{"compound": "MgSn intermetallic", "space_group": "P-6m2", "system": "in the unit cell of InSn", "method": "r2SCAN", "D(E) averaged from about 0.2 eV below to about 0.2 eV above E_F [states/eV per atom]": 0.467, "ħω_p (directional average) [eV]": 9.423, "Drude ħω_p (ab-plane component) [eV]": 9.280, "Drude plasma energy ħω_p along the c axis [eV]": 9.704, "product of resistivity and electron mean free path, averaged over directions [10⁻¹⁶ Ω m²]": 8.081, "basal-plane resistivity scaling figure of merit (ρ_0λ) [10⁻¹⁶ Ω m²]": 8.529}